Computed values

## hydroxylated monoclinic ZrO₂(-111) surface (4.5 bridging OH/nm²), Br atom (bonded to Hf, and to Zr of the surface; accepting an H bond from O; one of 2 alike) of intact adsorbed HfBr4, adsorbed at an areal density of 0.75/nm²
HSE06 ΔSCF on r2SCAN+rVV10 geometries results
remark: not checked against measurements; a bond of the surface opens
Br 3d5/2 binding energy shift relative to Br bonded to Hf in gas-phase HfBr₄: -2.45 eV

## decomposition of adsorbed SiH₂SiH to adsorbed SiH₂ and adsorbed SiH on Co/Si-terminated CoSi₂(110)
r2SCAN+rVV10//rev-vdW-DF2 results
remark: not checked against measurements
surface reaction energy ΔE, each adsorbate in its own cell: -0.08 eV

## rutile tin dioxide, substitutional zinc on the tin site, charge 0, spin 1, about C2v symmetry, nucleus: Sn with 6 O at 1.99 to 2.16 Å, 2.16 Å from the atom with the most spin, mean of 2 alike
DD-PBE0 on HSE06 geometries results
remark: a lower, rearranged state exists; the isotropic part lacks core polarization
¹¹⁹Sn isotropic hyperfine parameter: 62.1 MHz
anisotropic ¹¹⁹Sn hyperfine coupling constant b (A∥ = a + 2b): 3.13 MHz

## Ag substituting for Cu at the Σ5 (310)[001] symmetric tilt grain boundary in θ-CuAl2, 1.1 solutes per nm² of boundary
LAK + Landauer transport results
remark: the same calculation in r2SCAN missed its lab check on pure metals' clean boundaries; may include another fault beside the boundary; may not be converged
ΔRA relative to the clean boundary: -0.002 fΩ m²
AR: 0.522 fΩ m²
mean electron reflection probability: 32.2 %
Landauer conductance per unit cross-sectional area: 0.6166 ×10¹⁵ S/m²